Calculations on Sc4IrCu2In intermetallic (space group R-3m, #166) with PBEsol yield an elastic stiffness c33 of 197.9 GPa, an elastic stiffness c44 of 38.71 GPa, a polycrystalline Poisson's ratio ν (Hill average) of 0.320, a longitudinal acoustic velocity (polycrystalline average) of 4.772 km s⁻¹, a polycrystalline transverse sound velocity of 2.453 km s⁻¹ and a Debye temperature Θ_D from the average sound velocity of 313.4 K.